{"formula": "oxygen vacancy near the a-SiO2/a-InGaZnO4 interface (model 2)", "case": "2.1 Å into the amorphous InGaZnO4 from interface 2, total charge 0, reaction: the O vacancy + H2 → 2 H on its cations", "xc": "r2SCAN", "remark": "one path at one site in one model; the H2 is bound to the site; only H's modes are counted, with one too many at the saddle; not checked against measurements", "ZPE correction to E_a,fwd with ordinary hydrogen (protium) [eV]": -0.077, "forward-barrier shift from zero-point motion with deuterium [eV]": -0.055, "ZPE correction to the reverse activation energy (H) [eV]": -0.062, "zero-point energy correction to the reverse barrier for deuterium [eV]": -0.044, "ZPE correction to the reaction energy (H) [eV]": -0.015, "reaction ZPE change, products minus reactants, with D [eV]": -0.011}
{"formula": "threefold-coordinated Ga with a dangling bond, bonded to two As and one O, near the interface of Al2O3 on the cation-terminated In0.5Ga0.5As(001) surface", "case": "0.5 Å into the In0.5Ga0.5As from interface 1, the upper cation-terminated (001) face of In0.5Ga0.5As against Al2O3, total charge -1, reaction: Ga-H + H in a bond of the channel → bare Ga + H2", "xc": "r2SCAN", "remark": "one path at one site in one model; the bonds that change differ from those named; only H's modes are counted, with one too many at the saddle; not checked against measurements", "ZPE correction to E_a,fwd with ordinary hydrogen (protium) [eV]": -0.003, "forward-barrier shift from zero-point motion with deuterium [eV]": -0.002, "ZPE correction to the reverse activation energy (H) [eV]": 0.016, "zero-point energy correction to the reverse barrier for deuterium [eV]": 0.011, "ZPE correction to the reaction energy (H) [eV]": -0.019, "reaction ZPE change, products minus reactants, with D [eV]": -0.013}
{"formula": "regular Si-N bond near the interface of nitrided SiO2 on Si(001)", "case": "1.5 Å into the amorphous SiO2 from interface 1, total charge 0, reaction: Si-N + H2O → Si-OH + H-N", "xc": "r2SCAN", "remark": "one path at one site in one model; only H's modes are counted, with one too many at the saddle; not checked against measurements", "ZPE correction to E_a,fwd with ordinary hydrogen (protium) [eV]": -0.068, "forward-barrier shift from zero-point motion with deuterium [eV]": -0.048, "ZPE correction to the reverse activation energy (H) [eV]": -0.044, "zero-point energy correction to the reverse barrier for deuterium [eV]": -0.031, "ZPE correction to the reaction energy (H) [eV]": -0.025, "reaction ZPE change, products minus reactants, with D [eV]": -0.018}
{"formula": "O vacancy near the interface between amorphous HfO2 and monolayer WSe2, HfO2 on top", "case": "6.3 Å into the amorphous HfO2 from interface 1, total charge +1, reaction: H in the O vacancy → the vacancy + H on a nearby anion", "xc": "r2SCAN+rVV10", "remark": "one path at one site in one model; an end point may not be fully relaxed; may include a change elsewhere in the stack; more than one step, with one saddle converged; the path dips below its start; only H's modes are counted; not checked against measurements", "ZPE correction to E_a,fwd with ordinary hydrogen (protium) [eV]": -0.045, "forward-barrier shift from zero-point motion with deuterium [eV]": -0.032, "ZPE correction to the reverse activation energy (H) [eV]": -0.179, "zero-point energy correction to the reverse barrier for deuterium [eV]": -0.127, "ZPE correction to the reaction energy (H) [eV]": 0.135, "reaction ZPE change, products minus reactants, with D [eV]": 0.095}
{"formula": "near-interface C dangling bond backed by three Si, SiO2 on the polar faces of 4H-SiC, model 2", "case": "0.8 Å into the 4H-SiC from interface 2, the C face, (000-1), of 4H-SiC against SiO2, total charge 0, reaction: C• + H2 → C-H + H", "xc": "r2SCAN", "remark": "one path at one site in one model; only H's modes are counted; the same calculation in HSE06 missed its lab check", "ZPE correction to E_a,fwd with ordinary hydrogen (protium) [eV]": -0.027, "forward-barrier shift from zero-point motion with deuterium [eV]": -0.019, "ZPE correction to the reverse activation energy (H) [eV]": -0.008, "zero-point energy correction to the reverse barrier for deuterium [eV]": -0.006, "ZPE correction to the reaction energy (H) [eV]": -0.019, "reaction ZPE change, products minus reactants, with D [eV]": -0.013}
{"formula": "SiO2 on Si0.75Ge0.25(001) strained to the silicon lattice", "case": "Si dangling bond (backed by two Si and one Ge, a centre of the Pb family) near the interface, 0.9 Å into the Si0.75Ge0.25 from interface 1, total charge 0, reaction: Si-H + HF → Si-F + H2", "xc": "r2SCAN", "remark": "one path at one site in one model; the products have a lower arrangement; only H's modes are counted; not checked against measurements", "ZPE correction to E_a,fwd with ordinary hydrogen (protium) [eV]": -0.128, "forward-barrier shift from zero-point motion with deuterium [eV]": -0.090, "ZPE correction to the reverse activation energy (H) [eV]": -0.012, "zero-point energy correction to the reverse barrier for deuterium [eV]": -0.008, "ZPE correction to the reaction energy (H) [eV]": -0.116, "reaction ZPE change, products minus reactants, with D [eV]": -0.082}
{"formula": "O-vacancy defect near the interface of an amorphous HfO2 film on amorphous InGaZn4O7", "case": "2.7 Å into the amorphous InGaZn4O7 from interface 1, total charge +2, reaction: H in the O vacancy + H on a nearby anion → the vacancy + H2", "xc": "r2SCAN", "remark": "one path at one site in one model; only H's modes are counted; not checked against measurements", "ZPE correction to E_a,fwd with ordinary hydrogen (protium) [eV]": -0.152, "forward-barrier shift from zero-point motion with deuterium [eV]": -0.108, "ZPE correction to the reverse activation energy (H) [eV]": -0.061, "zero-point energy correction to the reverse barrier for deuterium [eV]": -0.043, "ZPE correction to the reaction energy (H) [eV]": -0.092, "reaction ZPE change, products minus reactants, with D [eV]": -0.065}
{"formula": "ordinary oxygen site in the vicinity of the interface of amorphous HfO2 on amorphous InGa3Zn2O8", "case": "6.3 Å into the amorphous InGa3Zn2O8 from interface 1, total charge +1, reaction: O-H → H on another O, sought towards the channel's middle", "xc": "r2SCAN", "remark": "one path at one site in one model; only H's modes are counted; not checked against measurements", "ZPE correction to E_a,fwd with ordinary hydrogen (protium) [eV]": -0.120, "forward-barrier shift from zero-point motion with deuterium [eV]": -0.085, "ZPE correction to the reverse activation energy (H) [eV]": -0.121, "zero-point energy correction to the reverse barrier for deuterium [eV]": -0.086, "ZPE correction to the reaction energy (H) [eV]": 0.002, "reaction ZPE change, products minus reactants, with D [eV]": 0.001}
{"formula": "O vacancy near the interface of HfO2/SiO2 on Si(001)", "case": "2.1 Å into the amorphous SiO2 from interface 3, the second interface of SiO2 with HfO2, total charge 0, reaction: Si-Si + H2 → Si-H + H-Si", "xc": "r2SCAN", "remark": "one path at one site in one model; only H's modes are counted; not checked against measurements", "ZPE correction to E_a,fwd with ordinary hydrogen (protium) [eV]": 0.010, "forward-barrier shift from zero-point motion with deuterium [eV]": 0.007, "ZPE correction to the reverse activation energy (H) [eV]": -0.106, "zero-point energy correction to the reverse barrier for deuterium [eV]": -0.075, "ZPE correction to the reaction energy (H) [eV]": 0.117, "reaction ZPE change, products minus reactants, with D [eV]": 0.083}
{"formula": "N dangling bond (backed by three Ga) near the interface of Al2O3 on GaN(0001)", "case": "1.1 Å into the GaN from interface 2, the N face, (000-1), of GaN against Al2O3, total charge 0, reaction: N-H + H′2 → N-H′ + HH′", "xc": "r2SCAN", "remark": "one path at one site in one model; only H's modes are counted; not checked against measurements", "ZPE correction to E_a,fwd with ordinary hydrogen (protium) [eV]": -0.067, "forward-barrier shift from zero-point motion with deuterium [eV]": -0.047, "ZPE correction to the reverse activation energy (H) [eV]": -0.067, "zero-point energy correction to the reverse barrier for deuterium [eV]": -0.047, "ZPE correction to the reaction energy (H) [eV]": 0.000, "reaction ZPE change, products minus reactants, with D [eV]": 0.000}
{"formula": "a Si dangling bond (backed by two Si and one Ge) near the interface of HfO2/SiO2 on Si0.5Ge0.5(001) strained to Si", "case": "0.6 Å into the Si0.5Ge0.5 from interface 4, the lower (001) face of Si0.5Ge0.5 against SiO2, total charge 0, reaction: Si• + H2 → Si-H + H", "xc": "r2SCAN", "remark": "one path at one site in one model; the released atom ends up bonded, not free; the products have a lower arrangement; only H's modes are counted; the same calculation in HSE06 missed its lab check", "ZPE correction to E_a,fwd with ordinary hydrogen (protium) [eV]": -0.154, "forward-barrier shift from zero-point motion with deuterium [eV]": -0.109, "ZPE correction to the reverse activation energy (H) [eV]": -0.163, "zero-point energy correction to the reverse barrier for deuterium [eV]": -0.115, "ZPE correction to the reaction energy (H) [eV]": 0.008, "reaction ZPE change, products minus reactants, with D [eV]": 0.006}
{"formula": "N dangling bond (backed by two Si) near the interface of Si2N2O on Si(001)", "case": "4.6 Å into the amorphous Si2N2O from interface 1, total charge 0, reaction: N-H + H′2 → N-H′ + HH′", "xc": "r2SCAN", "remark": "one path at one site in one model; more than one step, with one saddle converged; only H's modes are counted; not checked against measurements", "ZPE correction to E_a,fwd with ordinary hydrogen (protium) [eV]": -0.102, "forward-barrier shift from zero-point motion with deuterium [eV]": -0.072, "ZPE correction to the reverse activation energy (H) [eV]": -0.101, "zero-point energy correction to the reverse barrier for deuterium [eV]": -0.072, "ZPE correction to the reaction energy (H) [eV]": -0.001, "reaction ZPE change, products minus reactants, with D [eV]": 0.000}
{"formula": "ordinary oxygen site in the vicinity of the interface of amorphous HfO2 on amorphous InGaZnO4", "case": "0.7 Å into the amorphous HfO2 from interface 2, total charge +1, reaction: O-H → H on another O, sought towards the channel's middle", "xc": "r2SCAN", "remark": "one path at one site in one model; the reactants have a lower arrangement; only H's modes are counted; not checked against measurements", "ZPE correction to E_a,fwd with ordinary hydrogen (protium) [eV]": -0.139, "forward-barrier shift from zero-point motion with deuterium [eV]": -0.098, "ZPE correction to the reverse activation energy (H) [eV]": -0.146, "zero-point energy correction to the reverse barrier for deuterium [eV]": -0.103, "ZPE correction to the reaction energy (H) [eV]": 0.007, "reaction ZPE change, products minus reactants, with D [eV]": 0.005}
{"formula": "Si dangling-bond defect of the N_2O≡Si type near the interface of Si4O5N2 on Si(001)", "case": "4.1 Å into the amorphous Si4O5N2 from interface 1, total charge 0, reaction: Si• + HCl → Si-Cl + H", "xc": "r2SCAN", "remark": "one path at one site in one model; the released atom ends up bonded, not free; a doubtful saddle; no saddle lies above both ends; only H's modes are counted; not checked against measurements", "ZPE correction to E_a,fwd with ordinary hydrogen (protium) [eV]": 0.000, "forward-barrier shift from zero-point motion with deuterium [eV]": 0.000, "ZPE correction to the reverse activation energy (H) [eV]": -0.047, "zero-point energy correction to the reverse barrier for deuterium [eV]": -0.033, "ZPE correction to the reaction energy (H) [eV]": 0.047, "reaction ZPE change, products minus reactants, with D [eV]": 0.033}
{"formula": "an O vacancy near the interface of amorphous HfO2 on amorphous In2O3", "case": "0.3 Å into the amorphous In2O3 from interface 2, total charge +1, reaction: H in the O vacancy → the vacancy + H on a nearby anion", "xc": "r2SCAN", "remark": "one path at one site in one model; the products have a lower arrangement; only H's modes are counted; not checked against measurements", "ZPE correction to E_a,fwd with ordinary hydrogen (protium) [eV]": -0.054, "forward-barrier shift from zero-point motion with deuterium [eV]": -0.038, "ZPE correction to the reverse activation energy (H) [eV]": -0.190, "zero-point energy correction to the reverse barrier for deuterium [eV]": -0.134, "ZPE correction to the reaction energy (H) [eV]": 0.136, "reaction ZPE change, products minus reactants, with D [eV]": 0.096}
{"formula": "an N vacancy near the interface of Si3N4 on the polar faces of GaN", "case": "1.5 Å into the amorphous Si3N4 from interface 1, the Ga face, (0001), of GaN against Si3N4, total charge +1, reaction: the N vacancy + H2 → 2 H on its cations", "xc": "r2SCAN", "remark": "one path at one site in one model; the bonds that change differ from those named; only H's modes are counted; not checked against measurements", "ZPE correction to E_a,fwd with ordinary hydrogen (protium) [eV]": -0.071, "forward-barrier shift from zero-point motion with deuterium [eV]": -0.050, "ZPE correction to the reverse activation energy (H) [eV]": -0.084, "zero-point energy correction to the reverse barrier for deuterium [eV]": -0.059, "ZPE correction to the reaction energy (H) [eV]": 0.013, "reaction ZPE change, products minus reactants, with D [eV]": 0.009}